Crystal	Symmetry	Theory	Remark	Result
CdNiPd3O8	R-3m	r2SCAN+U	-	maximum on-site magnetic moment 1.70 Bohr magnetons; spontaneous magnetization 0.00 T; energy by which FM order is favored over the best competing order -9 meV per magnetic atom
NaHf2NS2	P-3m1	r2SCAN	-	volume 16 Å³ per atom
GdAg14Cd6InSn6Te14Se14	C2	r2SCAN+rVV10	the magnetic order is undecided	maximum on-site magnetic moment 6.98 Bohr magnetons; spontaneous magnetization 0.05 T; energy by which FM order is favored over the best competing order 0.0 meV per magnetic atom
Bi2Zr5O13	P21/c	PBEsol	-	average surface energy of the equilibrium crystal shape 0.61 J/m²; percentage area of the main crystallographic form in the equilibrium habit 63 %; equilibrium morphology flatness 3.1; elongation of the equilibrium crystal habit 1.06; equilibrium morphology sphericity 0.72; 5 nm particle formation energy -2.838 eV per atom